Simulation summary

formula	system	theory	remark	C_Q (e²qQ/h) of ¹⁷O [MHz]
amorphous InGaZnO4 of low density (5.24 g/cm³)	O atom (bonded to 2 In and 2 Zn at 2.09 to 2.28 Å), defect-free, quenched sample 7	r2SCAN with semicore states	such values missed their lab check; a learned potential made the glass	-2.29